Computed values

Within rev-vdW-DF2//r²SCAN+rVV10, (cyclopentadienyl)trimethoxohafnium adsorbed on amorphous SiO₂ film surface with an areal OH density of 4.1/nm² (1.45 nm² supercell) (remark: not checked against measurements; one patch of a glass that a learned potential made; the slab has a lower form) is found to have a molecular adsorption energy (negative if bound) of -1.36 eV.
HfCl4 adsorbed on a full inhibitor layer of bis(dimethylamino)dimethylsilane (bound by SiMe2(NMe2)2 → SiC4H12N* + C2H6N*; 1.3 per nm²), less one molecule per cell, on pristine W(110) (1.48 nm² supercell) was studied in rev-vdW-DF2//r²SCAN+rVV10 (remark: not checked against measurements), where its molecular adsorption energy (negative if bound) equals -2.58 eV.